Relaxed structures from a DFT study of the aqueous cleavage of the Ge-Si bond of Ge(SiH3)3-SiH3 (a cluster model of SiGe) by acid hydrolysis with H3O⁺; 3 further explicit waters

They can include metastable forms and fragments. Learned potentials proposed many of the starting structures.

The reactants' complex (1 Ge, 21 H, 4 O and 4 Si atoms, charge +1, singlet), relaxed in B3LYP-D4 in a continuum of water:
30
pbc="F F F"
Si -2.847 -1.677 0.946
Ge -0.499 -1.8 0.507
Si 0.362 -3.864 1.356
Si -0.117 -1.725 -1.852
Si 0.598 0.007 1.627
O 1.164 4.076 1.036
O 2.438 1.296 -1.831
O 0.576 2.966 -1.213
O -1.785 1.957 -1.033
H -3.576 -2.739 0.205
H -3.372 -0.353 0.519
H -3.112 -1.843 2.399
H 0.118 -3.958 2.819
H 1.825 -3.955 1.113
H -0.299 -5.017 0.69
H 1.341 -1.71 -2.14
H -0.717 -2.922 -2.497
H -0.729 -0.512 -2.455
H -0.179 1.264 1.483
H 1.957 0.222 1.064
H 0.732 -0.302 3.075
H 1.5 3.447 1.695
H -0.343 2.526 -1.128
H 1.863 4.744 0.946
H 2.261 0.793 -2.643
H 2.6 0.624 -1.149
H 0.825 3.388 -0.315
H 1.28 2.263 -1.449
H -1.968 1.606 -0.145
H -1.898 1.197 -1.627

The products' complex (1 Ge, 21 H, 4 O and 4 Si atoms, charge +1, singlet), relaxed in B3LYP-D4 in a continuum of water:
30
pbc="F F F"
Si -1.327 -1.953 2.01
Ge -1.455 -0.28 0.292
Si -2.633 -0.908 -1.704
Si -1.844 1.957 1.088
Si 1.707 -3.073 -0.825
O 2.048 0.687 1.352
O 1.882 3.127 0.065
O 0.799 1.666 -2.023
O 0.369 -0.209 -0.346
H -0.177 -1.649 2.897
H -2.594 -1.885 2.779
H -1.17 -3.298 1.408
H -2.224 -2.272 -2.115
H -2.321 0.065 -2.779
H -4.084 -0.882 -1.396
H -3.244 2.047 1.57
H -1.625 2.918 -0.021
H -0.906 2.249 2.199
H 0.327 -3.117 -1.364
H 2.514 -2.076 -1.568
H 1.678 -2.732 0.617
H 1.248 3.761 0.437
H 2.05 1.621 1.033
H 1.684 0.718 2.251
H 1.044 0.067 0.382
H 2.7 3.635 -0.063
H 1.239 2.286 -1.393
H 1.463 1.463 -2.7
H 0.52 0.479 -1.097
H 2.33 -4.412 -0.987

An intermediate (1 Ge, 21 H, 4 O and 4 Si atoms, charge +1, singlet), relaxed in B3LYP-D4 in a continuum of water:
30
pbc="F F F"
Si 1.727 0.935 -1.885
Ge 0.533 -1.134 -1.561
Si 1.78 -3.198 -1.61
Si -1.809 -1.249 -2.128
Si 1.033 -0.987 1.506
O -0.947 1.984 3.437
O -1.118 1.479 -0.46
O -1.682 -0.026 1.726
O 0.096 3.257 1.222
H 0.914 1.83 -2.735
H 1.996 1.525 -0.554
H 3.005 0.597 -2.559
H 1.261 -4.082 -0.538
H 1.542 -3.795 -2.946
H 3.219 -2.914 -1.408
H -1.983 -2.438 -2.996
H -2.176 -0.014 -2.855
H -2.588 -1.4 -0.88
H 1.031 0.42 1.921
H 0.352 -1.971 2.363
H 2.379 -1.442 1.096
H -1.328 1.228 2.928
H -1.758 1.948 -1.014
H -1.708 2.444 3.821
H -0.667 2.181 0.076
H 0.205 -1.025 0.176
H -1.669 0.478 0.875
H -2.468 -0.591 1.695
H -0.225 2.863 2.071
H 1.052 3.096 1.216
